DFT results

With rSCAN, we obtain for Rh2CuAl3 [P-3m1, no. 164] a formation energy of -0.82 eV per atom. With RPA@r2SCAN, we obtain for BiTeF [P6_3mc, no. 186] a formation energy of -1.12 eV per atom. With PET-OMAD-S (machine-learned potential), we obtain for LaPdZnPb2 [I-4m2, no. 119] a formation energy of -0.34 eV per atom. Calculations on BaPdLiGa [R3m, no. 160] with r2SCAN+SOC yield a formation energy of -0.53 eV per atom. With AM05, we obtain for CaRh3InGe [P-6m2, no. 187] a formation energy of -0.43 eV per atom. Calculations on YRu2In2C [P4/mmm, no. 123] with DFT (LDA) (remark: doubtful: it includes the strain energy of another functional's geometry) yield a formation energy of -0.12 eV per atom. Calculations on ordered CsNa0.5Li0.5Se [P-4m2, no. 115] with DFT-PBEsol yield a formation energy of -1.14 eV per atom. Calculations on Rb5NaS2Te [P4/mmm, no. 123] with LAK yield a formation energy of -1.13 eV per atom. Calculations on WHfSi2 [Imm2, no. 44] with rMS-RPBEl yield a formation energy of -0.18 eV per atom. Calculations on Pd3Pt3Ag2 [C2/m, no. 12] with PET-MAD-S 1.6 (machine-learned potential) yield a formation energy of -0.04 eV per atom. With DFT-r2SCAN, we obtain for MgTi2C [R3m, no. 160] a formation energy of -0.57 eV per atom. Calculations on Li4SrAs2 [R-3m, no. 166] with DFT-HSE06 (remark: doubtful: it includes the strain energy of another functional's geometry) yield a formation energy of -0.97 eV per atom. With TM, we obtain for Cd2Ag3 [Immm, no. 71] a formation energy of -0.07 eV per atom. Calculations on Ca2CuO2I [R-3m] with DFT-r2SCAN yield a formation energy of -2.21 eV per atom. Calculations on ordered In0.5Al0.5Au [P4/mmm, no. 123] with DFT-r2SCAN yield a formation energy of -0.19 eV per atom. Calculations on NaLiAgP [F-43m] with PET-MAD-S 1.6 (machine-learned potential) yield a formation energy of -0.37 eV per atom. With vdW-DF-C09, we obtain for NaScSeTe [R3m, no. 160] a formation energy of -1.48 eV per atom. With SCAN+rVV10, we obtain for Sc6WO12 [R-3, no. 148] a formation energy of -3.66 eV per atom. Experimentally, it has a formation enthalpy of -6577.2 kJ/mol. Calculations on Zn2AgB [R3m, no. 160] with DFT-HSE06 (remark: doubtful: it includes the strain energy of another functional's geometry) yield a formation energy of 0.56 eV per atom. With mBEEF, we obtain for ordered Sr0.5Ca0.5AgNiSi2 [C222, no. 21] a formation energy of -0.31 eV per atom. Calculations on La2Pd2Sn [Immm, no. 71] with BEEF-vdW yield a formation energy of -0.90 eV per atom. Calculations on ordered Cd0.2Hg0.8Se0.8Te0.2 [Imm2, no. 44] with r2SCAN+rVV10 yield a formation energy of -0.29 eV per atom. Calculations on Mg2Zn4S2Te3Se [C2, no. 5] with DFT-r2SCAN yield a formation energy of -0.91 eV per atom. Calculations on AgCuGa2Se2Te2 [C2, no. 5] with DFT-HSE06 yield a formation energy of -0.49 eV per atom. With PBEsol+D3(BJ), we obtain for Cu2Al3 [P-3m1, no. 164] a formation energy of -0.14 eV per atom. With DFT-r2SCAN, we obtain for Sc2CuSn [P4/mmm, no. 123] a formation energy of -0.44 eV per atom. With DFT (LDA), we obtain for ordered ZnSn0.5Si0.5As2 [I-4, no. 82] (remark: doubtful: it includes the strain energy of another functional's geometry) a formation energy of -0.15 eV per atom. With rMS-RPBEl, we obtain for FrRbKNaOBr2 [Imm2, no. 44] a formation energy of -1.41 eV per atom. With r2SCAN+rVV10, we obtain for SnS2 [Pa-3] a formation energy of -0.27 eV per atom. When SnS2 (hexagonal, P-3m1) is measured, the formation enthalpy is -153.6 kJ/mol (298.15 K). With DFT-PBEsol, we obtain for SnGe2Si6C [Cm, no. 8] a formation energy of 0.19 eV per atom. Calculations on PbVO2H [P4/mmm, no. 123] with SOGGA (remark: not the ground state; doubtful) yield a formation energy of -1.19 eV per atom. With optB88-vdW, we obtain for Mg6ZrSn [Amm2] (remark: doubtful: it includes the strain energy of another functional's geometry) a formation energy of -0.05 eV per atom.